Within r²SCAN, Al4GaB6 in R-3m (spin-orbit: if heavy) is found to have an electrical resistivity of a square nanowire 8 nm wide at 300 K (r2SCAN, with any SOC correction) of 15.0 uOhm cm.

Sc4O5 in I4/m (spin-orbit: if heavy) was studied in r²SCAN, where its electrical resistivity of a square nanowire 8 nm wide at 300 K (r2SCAN, with any SOC correction) equals 30.2 uOhm cm.

Within r²SCAN, Al4NiSrSi2 in R-3m (spin-orbit: if heavy) is found to have an electrical resistivity of a square nanowire 8 nm wide at 300 K (r2SCAN, with any SOC correction) of 37.2 uOhm cm.

Within r²SCAN, Sc7LiB8O4 in P-3m1 (spin-orbit: if heavy) is found to have an electrical resistivity of a square nanowire 8 nm wide at 300 K (r2SCAN, with any SOC correction) of 48.4 uOhm cm.

Within r²SCAN, AlNi2Si3 in I-42d is found to have an electrical resistivity of a square nanowire 8 nm wide at 300 K (r2SCAN, with any SOC correction) of 18.9 uOhm cm, a τ_Drude (300 K, r2SCAN, SOC-corrected where applicable) of 23.6 fs, a phonon-limited resistivity at 77 K from the Ziman formula (r2SCAN, including any spin-orbit correction) of 0.44 uOhm cm, a ħω_p (r2SCAN, incl. any SOC correction) of 6.12 eV, a d ln ρe-ph/dT at T = 300 K (r2SCAN, SOC-corrected where applicable) of 0.423 % per K and a ratio of worst-direction to best-direction resistivity in r2SCAN, after any SOC correction of 1.04.

ScTi2Ru3 in P-3m1 was studied in r²SCAN, where its electrical resistivity of a square nanowire 8 nm wide at 300 K (r2SCAN, with any SOC correction) equals 19.7 uOhm cm, its τ_Drude (300 K, r2SCAN, SOC-corrected where applicable) equals 40.4 fs, its phonon-limited resistivity at 77 K from the Ziman formula (r2SCAN, including any spin-orbit correction) equals 0.52 uOhm cm, its ħω_p (r2SCAN, incl. any SOC correction) equals 5.37 eV, its d ln ρe-ph/dT at T = 300 K (r2SCAN, SOC-corrected where applicable) equals 0.380 % per K and its ratio of worst-direction to best-direction resistivity in r2SCAN, after any SOC correction equals 1.09.

Within r²SCAN, GaSc4Ge3O4 in P3m1 is found to have an electrical resistivity of a square nanowire 8 nm wide at 300 K (r2SCAN, with any SOC correction) of 53.2 uOhm cm, a τ_Drude (300 K, r2SCAN, SOC-corrected where applicable) of 10.7 fs, a phonon-limited resistivity at 77 K from the Ziman formula (r2SCAN, including any spin-orbit correction) of 8.66 uOhm cm, a ħω_p (r2SCAN, incl. any SOC correction) of 3.00 eV, a d ln ρe-ph/dT at T = 300 K (r2SCAN, SOC-corrected where applicable) of 0.366 % per K and a ratio of the resistivity along the least conductive direction to that along the most conductive of 1114.41.

Ni3CoSi8 in I4/mmm (spin-orbit: if heavy) was studied in r²SCAN, where its electrical resistivity of a square nanowire 8 nm wide at 300 K (r2SCAN, with any SOC correction) equals 25.6 uOhm cm.

Al3AgNaSi in P4/nmm (spin-orbit: if heavy) was studied in r²SCAN, where its electrical resistivity of a square nanowire 8 nm wide at 300 K (r2SCAN, with any SOC correction) equals 27.0 uOhm cm.

Al3CuNiGe in R3m (spin-orbit: if heavy) was studied in r²SCAN, where its electrical resistivity of a square nanowire 8 nm wide at 300 K (r2SCAN, with any SOC correction) equals 17.5 uOhm cm.

Within r²SCAN, Ru2La3P2O4 in I4/mmm (spin-orbit: if heavy) is found to have an electrical resistivity of a square nanowire 8 nm wide at 300 K (r2SCAN, with any SOC correction) of 36.0 uOhm cm.

NiZnAs in F-43m (spin-orbit: if heavy) was studied in r²SCAN, where its electrical resistivity of a square nanowire 8 nm wide at 300 K (r2SCAN, with any SOC correction) equals 29.0 uOhm cm.